DFT results

Formula & System & Functional & Remark & Harmonic copper–nitrogen stretch constant for the 2 closest nitrogen atoms [eV/Å²] & Cu–N bond-stretching force constant k (3rd closest N atom) [eV/Å²] & Cu–N stretching force constant for the 4th nearest N atom [eV/Å²] \\
\hline
GaN & Cu incorporated on the Ga sublattice, charge q = 0, 2S = 2 & DFT (PBEsol) & its small supercell probably lowers the symmetry; rough, as its electronic state depends on the k-points; sensitive to a small gap between the defect's levels & 4.8 & 4.5 & 4.1 \\